At the optB88-vdW//rev-vdW-DF2 level, BH overlayer on Ru(10-11) (0.93 nm² surface supercell) (remark: lies above a mixture of thinner and denser layers in rev-vdW-DF2) shows an E_form per adsorbate (mean, 19.4 nm⁻², reference states BH3(g), H2(g)) of -1.59 eV.
According to DFT-r2SCAN, interstitial O at the (011) twin grain boundary in C54-phase TiSi2 (A = 1.13 nm² per solute, unit cell set with c > b > a) (remark: not checked against measurements) has a free-surface minus interface segregation energy per solute atom (Rice-Wang, negative = embrittling), with the most stable site on either fracture surface of -2.91 eV, a W_sep(segregated) − W_sep(clean), solute at the lowest-energy site on either fracture surface of -0.41 J m⁻² and a surface segregation energy from an interstitial site in bulk TiSi2, solute at its most stable site on either fracture surface (negative if bound) of -3.69 eV.
At the DD-r2SCAN level, tantalum on the aluminum site (Ta_Al) in alpha-aluminium oxide (lowest-energy structure taken separately for each charge) (remark: not checked against measurements) shows a (+/0) defect level above the top of the valence band of 6.53 eV, a pressure coefficient of the energy separation from the VBM up to the (+1/0) level of 7 meV/GPa and a pressure derivative of the (+1/0) level depth below the conduction-band minimum of 43 meV/GPa.
At the DFT-r2SCAN level, a Ga atom (bonded to 5 O; 3.44 Å from the defect) at an O vacancy (charge 0; the missing O was bonded to 3 Ga; nearest metals Ga at 1.5 Å, Ga at 1.6 Å, Ga at 2.2 Å, Ga at 3.4 Å and Ga at 3.5 Å) in amorphous Ga2O3 (a-Ga2O3) (remark: such values missed their lab check; a learned potential made the glass) shows a ⁷¹Ga quadrupole coupling C_Q (eQV_zz/h) of 14.7 MHz and an asymmetry parameter of the nuclear quadrupole interaction of 0.69.
According to transition-state theory on optB88-vdW//r2SCAN+rVV10, the reaction O-H* + HfCl4 → O-HfCl3* + HCl at a full inhibitor layer of 3-hexyne (bound by hexyne + H* → C6H11*; 2.7 per nm²) on non-crystalline TiO2 with 4.1 surface OH groups per square nanometer (10 Pa gas pressure, 1.46 nm² cell) (remark: not checked against measurements; one patch of a glass that a learned potential made; the rate leaves out the wait in a deeper state, so may be far too fast; the separated products may be too high; with estimated vibrations) has an activation energy from the local Arrhenius slope for gaseous product desorption at 250 °C of 0.56 eV and a base-10 logarithm of the product desorption rate constant in s⁻¹ at 250 °C of 10.4.
At the optB88-vdW//rev-vdW-DF2 level, the TiSi(210) surface reaction SiHCl2* → SiHCl* + Cl* (Si-terminated slab, cell edges b < c < a) (remark: the same calculation in rev-vdW-DF2 missed its lab check) shows a forward barrier Ea,fwd, referenced to the adsorbed reactant of 0.13 eV.
According to DFT-HSE06, cubic Lu-Ir compound LuIr2 (space group Fd-3m, No. 227) (r²SCAN geometry) has a ⟨vF⟩ of 4.07 ×10⁵ m/s.
At the ωB97M-V//ωB97X-D3(BJ) level, gaseous IrMe⁺ (cation of: methyliridium) shows a spin multiplicity of the ground state of 4.
At the DFT-r2SCAN level, an O atom (bonded to 1 Ga and 3 Zn at 1.88 to 2.11 Å) in amorphous 2:3:1 indium-gallium-zinc oxide (quenched structure 1, no defects) (remark: such values missed their lab check; a learned potential made the glass) shows a ¹⁷O quadrupole coupling constant (C_Q) of -2.12 MHz and an asymmetry parameter of the nuclear quadrupole interaction of 0.82.
At the r2SCAN with spin–orbit coupling + Boltzmann transport level, orthorhombic Ca-Mg-Pd compound Ca2MgPd2 (space group Immm, No. 71) (remark: the same calculation in r2SCAN missed its lab check) shows an electrical resistivity due to phonon scattering at 295 K, current along a of 6.15 uOhm cm, an electrical resistivity due to phonon scattering at 295 K, current along b of 7.32 uOhm cm, a c-axis phonon-limited resistivity at 295 K of 8.88 uOhm cm and a ρph,avg at 295 K (average over directions) of 7.28 uOhm cm.
According to DFT-HSE06, hydrogen in an interstitial position (H_i) in monoclinic HZO (space group Pc, No. 7) (ordered alloy, lowest-energy configuration for each charge state) (remark: not checked against measurements) has a change in defect formation energy at -1.5% volumetric strain under hydrostatic deformation, charge state -1, Fermi level at the VBM of 60 meV, a change in defect formation energy at +1.5% volumetric strain under hydrostatic deformation, charge state -1, Fermi level at the VBM of -52 meV, a formation enthalpy change of the defect in charge state -1 with -2% equibiaxial strain in the (001) plane, Fermi energy at the valence-band edge of -5 meV, a formation enthalpy change of the defect in charge state -1 with +2% equibiaxial strain in the (001) plane, Fermi energy at the valence-band edge of -41 meV, a ΔEf (q = -1, EF = E_VBM) at -1% strain under uniaxial stress along [100] of -46 meV and a ΔEf (q = -1, EF = E_VBM) at +1% strain under uniaxial stress along [100] of 42 meV.
At the DFT-HSE06 level, a pair made of aluminum on the zinc site and a zinc vacancy defect (Al_Zn–Vac_Zn) in monoclinic IGZO (space group P2/m, No. 10) (cation-ordered cell, minimum-energy defect configuration for every charge state) (remark: not checked against measurements) shows a min eig(Pij), elastic dipole tensor, q = -1, EF − E_VBM = 0 (positive for expansion) of -9.6 eV, a middle principal elastic dipole moment at charge -1, Fermi level at VBM (sign convention: positive expands the crystal) of -5.9 eV and a maximum eigenvalue of the elastic dipole tensor Pij for q = -1 and EF = E_VBM (positive = expansive) of -5.0 eV.
According to B2GP-PLYP-D3(BJ)//ωB97X-D3(BJ), the CF + C⁺ + 2e⁻ channel in the electron ionization of gas-phase C2F (parent molecule: fluoroethynyl radical) (remark: not checked against measurements) has a minimum energy thermochemically required for the reaction at 0 K of 16.45 eV.
At the r2SCAN-D4//ωB97X-D3(BJ) level, the B(OH)2 + Cl⁺ + 2e⁻ channel in the electron ionization of gas-phase BCl(OH)2 (remark: not checked against measurements) shows a minimum energy thermochemically required for the reaction at 0 K of 18.13 eV.
At the rev-vdW-DF2 level, the reaction cyclo[C(CH2CH3)(O)CHCHCHCH]* → (EtCp)* + O* on Rh(111) shows a dTS(C-O), breaking bond of 1.93 Å, a TS imaginary mode frequency with a frozen slab (absolute value) of 340 cm-1, a net Bader charge on the adsorbate in the activated complex of -0.66 e and a zero-point energy contribution to the forward activation barrier of -0.04 eV.
At the DFT-r2SCAN level, S substituting for Mo at the coincidence interface of tetragonal MoSi2(110) with Ti(0001) (substituting on the most compressed Mo site, one solute atom per 0.71 nm², matched at 4:9 surface cells, rotated by 0.1°, Ti strained by 2.8% and 2.5%) (remark: not checked against measurements; an idealized interface, with no sites tried inside the Ti) shows a solute segregation energy, referenced to a substitutional site in bulk MoSi2 (negative values favour segregation) of -0.94 eV.
According to HSE06 (partly with r2SCAN force constants) + T-matrix and Boltzmann transport, bromine on the oxygen site (Br_O) in cubic magnesia (space group Fm-3m, No. 225) (net charge +1 per defect, number density 1 x 10^20/cm^3, scattering by free charge carriers excluded) (remark: the same calculation in r2SCAN missed its lab check on dopants that give free carriers; the defect's scattering is probably a little low) has a κph at T = 200 K of 56.3 W m-1 K-1, a κph at T = 400 K of 29.8 W m-1 K-1 and a κph at T = 600 K of 20.1 W m-1 K-1.
According to B3LYP-D4/C-PCM, the first transition state in the aqueous cleavage of the Si-N bond of Si(CH2SiH3)(OH)2-NHSiH3 (a cluster model of SiCN) by F⁻ (3 further explicit waters, etchant at 1 mol/L, associative path; at this point: Si-F forms) has a Si–N distance to the leaving group of 1.732 Å, an imaginary frequency magnitude of 121 cm-1, an internuclear distance of the nascent Si–F bond of 2.171 Å and a forming bond–leaving group bond angle of 82 deg.
At the ωB97M-V//PBE0-D3(BJ) level, gaseous Mo(C4H6)(CO)4 (C4H6: butadiene) shows a ground-state spin multiplicity of 1.
According to DD-r2SCAN, an oxygen vacancy defect (Vac_O) in monoclinic zirconium oxide (O site surrounded by 3 Zr atoms averaging 2.09 Å away, m_tot(q = +2) = 0 μB, m_tot(q = +1) = 1 μB) (remark: from an extrapolated curve; such barriers missed their lab check, and real ones can be far lower) has an electron capture barrier Eb (classical, CCD, initial charge state q = +2) of 0.18 eV.
According to HSE06 (partly with r2SCAN force constants) + T-matrix and Boltzmann transport, Y on Ga's site in zinc-blende GaP (space group F-43m) (neutral, 1e20 defects/cm³, 300 K, relaxation-time approximation) (remark: the same calculation in r2SCAN missed its lab check; from a small supercell, whose images affect the defect strongly) has an upper cutoff frequency for 50% of the cumulative phonon thermal conductivity of 1.4 THz and a phonon MFP Λ at κ_cum/κL = 50% of 280 nm.
According to B2GP-PLYP-D3(BJ)//ωB97X-D3(BJ), Fe(CO)3(PH3)(g) dissociating to Fe(CO)3(g) and PH3(g) (remark: not checked against measurements; a ground state's spin is unsure; spin-contaminated) has a D_0 of 1.09 eV.
At the ωB97M-V//ωB97X-D3(BJ) level, gaseous Re(OMe) (name: methoxorhenium) shows a Re 5d AO contribution to the excess-electron MO (optimized anion) of 35 %, a Re 6s AO contribution to the excess-electron MO (optimized anion) of 24 %, an O 2p AO contribution to the excess-electron MO (optimized anion) of 14 %, a share of the attached electron's orbital in the relaxed anion not accounted for by the isolated atoms' occupied shells of 22 % and a √⟨r²⟩ of the excess-electron orbital at the anion's equilibrium structure of 2.0 Å.
At the transition-state theory on optB88-vdW//r2SCAN+rVV10 level, the reaction Ru(dmbd)(CO)2* + H2 → Ru(dmbd)(CO)(H2)* + CO (with the co-reactant's H-H bond parted) on amorphous Si3N4 with 4.3 NH2 and 4.3 NH per nm², carrying the product of Ru(dmbd)(CO)3 → Ru(dmbd)(CO)2* + CO (1.16 nm² cell, gas at 10 Pa) (remark: not checked against measurements; its edge-sharing tetrahedra may be unusually reactive; one patch of a glass that a learned potential made; the ligand could probably leave far faster unaided; the slab has a lower form; with estimated vibrations) shows a lg(r_net / s⁻¹) per site, competing pathways excluded, T = 150 °C of -21.5, a lg(r_net / s⁻¹) per site, competing pathways excluded, T = 250 °C of -16.9, a lg(r_net / s⁻¹) per site, competing pathways excluded, T = 350 °C of -13.8 and a lg(r_net / s⁻¹) per site, competing pathways excluded, T = 450 °C of -11.5.